DFT (r2SCAN) run on Ta2O3(SO3)2 [P2_1/c] finished: n(Ta 5d) per atom summed over filled states = 2.3, tantalum 5d band centre (filled states only, valence band top at zero) = -4.61 eV, n(S 3p) per atom summed over filled states = 2.0, sulfur 3p band centre (filled states only, valence band top at zero) = -5.32 eV, n(O 2p) per atom summed over filled states = 4.9, oxygen 2p band centre (filled states only, valence band top at zero) = -3.51 eV
DFT (r2SCAN) run on Ir2CuZn [C2/m] finished: ρ × λ (worst axis) = 12.1 ×10⁻¹⁶ Ω m²
r2SCAN+rVV10 run on UHBrCl [R3m] finished: average electron effective mass = 16.00 mₑ
r2SCAN+rVV10 run on Cs2Yb2BiP [P4mm] finished: Yb–P nearest-neighbor distance = 2.87 Å, Yb–Bi nearest-neighbor distance = 3.17 Å, Cs–Bi nearest-neighbor distance = 3.79 Å, Cs–P nearest-neighbor distance = 3.91 Å
r2SCAN+rVV10 run on Tl3PaI2Br6 [C2/m] finished: calculated E_g = 0.66 eV
DFT (r2SCAN) run on ZrTi3In2N2 [P3m1] finished: N(E_F) = 0.45 per eV per atom
DFT (r2SCAN) run on SrCu3Au2 [P6/mmm] finished: bulk modulus B_0 = 99 GPa
r2SCAN+U run on Rb3V(PO4)2 [P-3m1] finished: net magnetization = 0.00 μB per atom
DFT (r2SCAN) run on Ca5BC4Cl3 [Cmcm] finished: n(B 2p) per atom summed over filled states = 2.5, n(C 2p) per atom summed over filled states = 3.7, carbon 2p band centre (filled states only, valence band top at zero) = -3.01 eV, n(Cl 3p) per atom summed over filled states = 5.8, chlorine 3p band centre (filled states only, valence band top at zero) = -5.42 eV
DFT (r2SCAN) run on V3Ni4Ga2 [P-3m1] finished: ρ × λ (worst axis) = 57.0 ×10⁻¹⁶ Ω m²
DFT (r2SCAN) run on U2N3 [P-3m1] finished: abs(m_spin) on U (SOC) = 1.12 Bohr magnetons, abs(m_spin) on N (SOC) = 0.12 Bohr magnetons, total spin magnetization with SOC = 2.74 μB per formula unit
r2SCAN+rVV10 run on Ba2Sr3Sb3 [P6_3/mcm] finished: cell volume per atom = 39.1 Å3/atom
r2SCAN+rVV10 run on NbSiSe [P4/nmm] finished: Si–Si nearest-neighbor distance = 2.42 Å, Nb–Si nearest-neighbor distance = 2.63 Å, Nb–Se nearest-neighbor distance = 2.71 Å
r2SCAN+rVV10 run on Cs2SrCaBi2 [P-4m2] finished: heat of formation = -0.91 eV per atom
r2SCAN+U run on BaMn8O16 [P2/c] finished: average electron effective mass = 4.90 mₑ
hybrid DFT (HSE06) run on Cs3PaCl7 [Cm] finished: calculated E_g (direct) = 3.28 eV